gaseous IrClBr3, name: tribromochloroiridium; r2SCAN-D4//ωB97X-D3(BJ) (remark: not checked against measurements; a ground state's spin is unsure; this method's vertical and adiabatic electronic energies are in an impossible order, so at least one is poor); adiabatic electron affinity: 4.21 eV
non-crystalline In–Ga–Zn oxide with [In]:[Ga]:[Zn] = 2:1:3, O atom (bonded to 2 In and 2 Zn at 1.99 to 2.28 Å), defect-free, quenched sample 4; DFT-r2SCAN (remark: such values missed their lab check; a learned potential made the glass); quadrupole coupling C_Q of ¹⁷O: 2.85 MHz; field-gradient asymmetry η: 0.20
MgBr2-on-SnSe2 parallel bilayer in the intermediate stacking midway between AbC AbC and AbC BcA, sites lettered from the bottom, anions in capitals, strained to a common lattice; optB86b-vdW (remark: not checked against measurements; sensitive to the choice of valence shells); energy relative to AbC AbC stacking: 14.90 meV per unit cell; interlayer spacing between the facing atomic planes: 3.334 Å
tetragonal Ru2Al3 (I4/mmm), vacancy-assisted copper migration, on Al's site, paired with a vacancy of Al, rich limits set by the pure elements or spontaneous vacancies, ignoring other compounds; DFT-r2SCAN (remark: this method missed its lab check; an upper bound; diffusion in real samples may be far faster); activation energy of diffusion with equilibrium vacancies (Ru-rich): 2.91 eV; activation energy of diffusion with equilibrium vacancies (Al-rich): 4.18 eV
aqueous hydrolysis of the Si-N bond of Si(OSiH3)(NH2)2-NHSiH3 (SiON cluster model) assisted by NH3, 3 further explicit waters, etchant at 1 mol/L, associative path; r2SCAN-D4/SMD//B3LYP-D4 (remark: this method missed its lab check; the change with temperature is unreliable; probably overstates the barrier, as another protonated group would leave first; ωB97M-V's Si-N barriers are far below those from measured etch rates); log10 of the Eyring rate per bond in s⁻¹ (80 °C, 1 mol/L of etchant): 4.3
reaction Ru(acac)2(CO)2* + O* → Ru(acac)2(CO)* + CO2* on Ru(10-11), acac: acetylacetonate; harmonic transition-state theory on rev-vdW-DF2 (remark: this method missed its lab check on barriers; the barrier may be far too high, as the path may not begin at the reactant's lowest pose; only an estimate, as no saddle converged); log10 of the forward rate constant in s⁻¹ (200 °C, per site at unit coverages): -6.1; log10 of the forward rate constant in s⁻¹ (300 °C, per site at unit coverages): -2.6; log10 of the forward rate constant in s⁻¹ (400 °C, per site at unit coverages): -0.1; log10 of the backward rate constant in s⁻¹ (300 °C, per site at unit coverages): 1.0
HF2⁻-induced Si–Si cleavage of Si(SiH3)F2-SiH3 in water (cluster model for Si), 4 further explicit waters, etchant at 1 mol/L, associative path; PBE0-D3(BJ)/SMD//B3LYP-D4 (remark: this method missed its lab check; no saddle was found, so a constrained structure stands in for it); Gibbs energy of the first transition state relative to the separated reactants (Si-F forms, 25 °C): 36.9 kJ/mol
4H-SiC, sulfur–germanium defect pair (SC–GeSi), on the hexagonal site of C and the hexagonal site of Si, net spin 0 μB at charge +2 and 1 μB at charge +1; HISS (remark: the pair isn't bound at some charges; such values missed their lab check); vertical photoionization energy (electron release from charge +1): 1.46 eV; vertical emission energy if radiative (hole capture at charge +1): 2.22 eV